Calculations on hexagonal SrAl$_{2}$P$_{2}$ in P6$_{3}$/mmc with r²SCANh yield a calculated smallest direct gap of 2.152 eV. Calculations on double perovskite Sr$_{2}$CoNbO$_{6}$ in Fm$\bar{3}$m with mBJ (remark: doubtful) yield a hole mass (harmonic mean over directions) of 4.141 m_e. Calculations on rhombohedral Ca$_{4}$ZnS$_{5}$ in R$\bar{3}$m with DFT-HSE06 yield a calculated band gap of 3.43 eV. Calculations on HfRuRhIn in P-43m with DFT-PBEsol yield a transverse speed of sound in a polycrystal of 2.719 km/s and an elastic Debye temperature of 357.2 K.